First-principles data

According to PBEsol, a neutral S monovacancy (V_S) (next to 1 Be, 1 Cd and 2 Zn) in monoclinic Be2Cd2Zn3S7 (Cm) (42-atom cell, μi = μi(pure element)) has a formation energy of 3.34 eV.
At the r²SCAN+D4 level, CaZnAl (Imm2) shows a N(E) within ~0.2 eV of EF of 0.380 states/eV per atom.
At the PBEsol level, NaCl-type indium phosphide shows a N(E) within ~0.4 eV of EF of 0.511 states/eV per atom.
At the HSE06 level, a (11-20) film of TaWC2 (film thickness ~7 Å) shows a N(E) within ~0.2 eV of EF of 0.377 states/eV per atom.
According to TM, Bi replacing Ge (Bi_Ge) (site 2 of 4) in tetragonal SnSi2Ge3 (P-4m2) (1-in-12 replacement) (remark: doubtful: it includes the strain energy of another functional's geometry) has a substitutional energy of 1.38 eV.
According to vdW-DF3-opt2, monoclinic Sc4BiSbS2 (C2/c) has a formation energy from the elements of -1.41 eV atom⁻¹.
According to LDA, a neutral Ge vacancy (site 2 of 9) in Sn7Ge9 (P3m1) (48-atom cell) has a largest atomic spin magnetic moment of 0.000 μB.
According to HSE12, a neutral Hf monovacancy (V_Hf) in tetragonal HfZrGe2As2 (P4mm) (cell size N_atoms = 24) has a N(E) within ~0.4 eV of EF of 0.352 states/eV per atom.
According to HSE12, the (101) tetragonal magnesium indium selenide surface (I-42m) (film thickness 5.2 Å) has an ionization potential (IP) of 7.04 eV.
At the HSE06 level, the (101) tetragonal Ag9Cu surface (P4/mmm) (film thickness 11.3 Å) shows a N(E) within ~0.2 eV of EF of 0.236 states/eV per atom.
At the r2SCAN level, the (001) surface of YCu4 (I4/mmm) (6.7 Å film) shows a N(E) within ~0.2 eV of EF of 0.410 states/eV per atom.
At the r²SCAN+rVV10 level, trigonal Ba2SrFe3O9 (P-3m1) (remark: doubtful: it includes the strain energy of another functional's geometry) shows a formation energy from the elements of -2.30 eV atom⁻¹.
At the PET-OMat-S (machine-learned potential) level, rhombohedral KFeS3 (R-3m) shows a c44 of 4.52 GPa, a highest Γ-point phonon frequency of the simulation cell of 384.5 cm⁻¹, a VRH Poisson's ratio of 0.387, a speed of sound (longitudinal, polycrystalline) of 3.737 km s⁻¹, a S-wave velocity of the polycrystalline material of 1.607 km s⁻¹ and a θD from elastic constants of 191.3 K.
According to HSE06, a neutral In antisite on the Ag site (In_Ag) (site 2 of 3) in orthorhombic AuAg5In2 (Pbam) (cell size N_atoms = 32) has a N(E) within ~0.4 eV of EF of 0.256 states/eV per atom.
According to HSE06, Se replacing S (Se_S) in orthorhombic BaPdS2 (Cmcm) (1-in-16 replacement) has a theoretical largest spacing between adjacent energy levels near the Fermi level of 1.327 eV and a theoretical electronic gap between occupied and empty levels of 1.327 eV.
At the r²SCAN+rVV10 level, TiNi2Al5 (I4/mmm) shows a formation energy from the elements of -0.57 eV atom⁻¹.